[TM] MgCu2B2 (I4/mmm): density of states N(E) averaged over approximately EF ± 0.2 eV = 0.343 states/eV per atom
[DFT-r2SCAN] tetragonal LaFe2SiP (I4mm, tetragonal): density of states N(E) averaged over approximately EF ± 0.2 eV = 0.531 states/eV per atom
[DFT-r2SCAN] trigonal Zr6C2N (P-31m, trigonal): density of states N(E) averaged over approximately EF ± 0.2 eV = 0.847 states/eV per atom
[DFT (LDA)] LaCr2Si2C (P4/mmm), -0.5% uniaxial strain along [001]: density of states N(E) averaged over approximately EF ± 0.2 eV = 0.704 states/eV per atom, elastic strain energy = 0.318 meV/atom, longitudinal stress in uniaxial tension (+) or compression (−) = -1.379 GPa
[DFT-PBEsol] cubic MoFeCoPb (F-43m, cubic), on the lattice of CrFeCoPb: density of states N(E) averaged over approximately EF ± 0.2 eV = 0.882 states/eV per atom, average vF = 2.006 10⁵ m/s, spin polarization near EF = 56.76 %, maximum site-projected spin moment = 1.290 Bohr magnetons
[DFT-HSE06] tetragonal RuCu8 (I4/mmm, tetragonal), on the lattice of RuNi8: density of states N(E) averaged over approximately EF ± 0.2 eV = 0.441 states/eV per atom
[DFT-HSE06] hexagonal Ti3Fe2Ga3 (P-62m, hexagonal): density of states N(E) averaged over approximately EF ± 0.2 eV = 0.557 states/eV per atom, VRH shear modulus G = 86.39 GPa, Young's modulus (Voigt–Reuss–Hill average) = 218.6 GPa, second-order elastic constant C11 = 268.1 GPa, second-order elastic constant C12 = 116.1 GPa, second-order elastic constant C13 = 89.30 GPa
[optB86b-vdW] Al4NAs3 (Amm2), +1.5% biaxial strain in the (001) plane (remark: doubtful: the average over energy may be far from the value at the Fermi level itself, and can even change the other way): density of states N(E) averaged over approximately EF ± 0.2 eV = 0.111 states/eV per atom
[DFT-PBEsol] cubic RuIr7 (Fm-3m, cubic): density of states N(E) averaged over approximately EF ± 0.2 eV = 0.849 states/eV per atom, VRH shear modulus G = 248.3 GPa, Young's modulus (Voigt–Reuss–Hill average) = 613.0 GPa, second-order elastic constant C11 = 649.6 GPa, second-order elastic constant C12 = 251.8 GPa, second-order elastic constant C44 = 288.1 GPa
[MS1] Rh5Al (P4/mmm): density of states N(E) averaged over approximately EF ± 0.2 eV = 0.968 states/eV per atom
[DFT-HSE06] rhombohedral Zn2Sn2SeTe3 (R3m, rhombohedral): density of states N(E) averaged over approximately EF ± 0.2 eV = 0.104 states/eV per atom
[AM05] tetragonal CaCuNiGa2 (I-4m2, tetragonal): density of states N(E) averaged over approximately EF ± 0.2 eV = 0.529 states/eV per atom
[r2SCAN+SOC] eta-Ti3N2: density of states N(E) averaged over approximately EF ± 0.2 eV = 0.408 states/eV per atom
[DFT-r2SCAN] rhombohedral GeSbTe3 (R3m, rhombohedral), -2.4% uniaxial strain along [1-100]: density of states N(E) averaged over approximately EF ± 0.2 eV = 0.441 states/eV per atom
[DFT-r2SCAN] C49 ZrSi2, -1% biaxial strain in the (001) plane: density of states N(E) averaged over approximately EF ± 0.2 eV = 0.211 states/eV per atom, elastic strain energy = 2.666 meV/atom, ⟨σ∥⟩ (tension positive) = -2.613 GPa
[SCAN] cubic CdLaAuGa (F-43m, cubic): density of states N(E) averaged over approximately EF ± 0.2 eV = 0.367 states/eV per atom